compound & symmetry & system & functional & remark & result \\
\hline
zinc-blende GaP & F-43m & Ti on Ga's site, charge -1, spin 1, about Td symmetry & HSE06 & - & total spin population on the Ga atoms 0.18 electrons; total spin population on the P atoms 0.19 electrons; total spin population on the Ti atoms 1.64 electrons \\
amorphous Si3N4 terminated with 4.3 F atoms and 4.3 NH groups per nm² & - & etch step H(g) → H (on the site's neighbour N), with the surface's Si-N parted (the first reaction of H• near the Si-N back bond of (*N)2SiF2; once the site has reacted with 1 HF), near the site: one N that starts bonded to Si at 1.72, Si at 1.74 and Si at 1.77 Å, 1.16 nm² cell & HSE06-D3(BJ)//r2SCAN+rVV10 & not checked against measurements; one patch of a glass that a learned potential made; one site of one small amorphous model; the surface is metastable, as it has a lower form & adsorption energy ΔE_ads of the unreacted species (more negative = more strongly bound) -0.04 eV \\
Al2O3 on a 4H-SiC(0001) substrate & - & C dangling bond (backed by three Si) with added F (charge 0; 0.4 Å into the 4H-SiC from the interface at the C face (000-1) of 4H-SiC; nearest its centre are C at 0.7 Å, F at 0.7 Å and Si at 2.1 Å) in a stack & PBEsol on HSE06 geometries & atoms' shifts narrowly missed their lab check; one small model of the interface; includes a wider rearrangement of the stack & initial-state C 1s binding energy shift due to the defect, for a single atom 0.7 Å from the defect centre 2.14 eV; initial-state Si 2p binding energy shift due to the defect, for a single atom 2.1 Å from the defect centre 0.09 eV; initial-state Si 2p binding energy shift due to the defect, for a single atom 2.2 Å from the defect centre 0.16 eV; initial-state Si 2p binding energy shift due to the defect, for a single atom 2.3 Å from the defect centre 0.25 eV; initial-state Al 2p binding energy shift due to the defect, for a single atom 2.5 Å from the defect centre 0.26 eV; initial-state O 1s binding energy shift due to the defect, for a single atom 2.8 Å from the defect centre -0.12 eV \\
monoclinic zirconia & P2_1/c & Ti–C defect pair (Ti_Zr–C_O), charge +1, spin 1/2, on the O site with 3 Zr at a mean 2.09 Å, about C1 symmetry, nucleus: Zr with 6 O at 2.04 to 2.28 Å and 1 C at 2.69 Å, 2.69 Å from the atom with the most spin & DD-PBE0 on HSE06 geometries & this charge is never the stable one & N↑ − N↓ in the atom's Voronoi cell 0.019 electrons \\